Simulation summary

When ordered HgS0.6Se0.4 (space group R3m, rhombohedral) is calculated with MACE-MPA-0 (machine-learned potential), the bulk modulus is 44 GPa.